First-principles data

monoclinic Ti3CN2(010) (C2/c, monoclinic), d_slab = 4.5 Å; DFT (PBE) (remark: doubtful: it includes the strain energy of another functional's geometry); surface energy 3.48 J/m²
rutile SnO2 (P42/mnm), (100) surface, 4.8 Å film; DFT (PBEsol); surface energy 1.28 J/m²